First-principles data

PBEsol run on α-cristobalite SiO2(101) with 4.9 single silanols per nm², band of the O-H stretch of weakly hydrogen-bonded OH bonded to Si (the 3rd highest in wavenumber of 3 such; one mode per cell) at the reacting site after the step Zr-O-H* + HfCl4 → Zr-O-HfCl3* + HCl (earlier: ZrCl4 binds at O-H and loses Cl as HCl, then H2O replaces the grafted group's Cl with OH, releasing HCl (three times)), 1.6 nm² cell (remark: not checked against measurements; the product may have lower forms; rough, from few k-points) finished: in-plane infrared intensity Ix + Iy per cell = 280 km/mol